Computed values

Dicarbonyl(cyclopentadienyl)cobalt adsorbed on OH-terminated amorphous SiO$_{2}$ (4.1 OH nm⁻²) (A = 1.45 nm² per cell) was studied in transition-state theory on r2SCAN+rVV10 (remark: not checked against measurements; one patch of a glass that a learned potential made; the slab has a lower form), where its Arrhenius desorption activation energy of the intact molecule at 250 °C equals 0.86 eV, its log10(A$_{des}$ / s⁻¹) for molecular desorption at 250 °C equals 17.5, its base-10 logarithm of the rate constant for desorption of the intact molecule in s⁻¹ at 150 °C equals 7.2, its base-10 logarithm of the rate constant for desorption of the intact molecule in s⁻¹ at 250 °C equals 9.2, its base-10 logarithm of the rate constant for desorption of the intact molecule in s⁻¹ at 350 °C equals 10.5 and its base-10 logarithm of the rate constant for desorption of the intact molecule in s⁻¹ at 450 °C equals 11.4.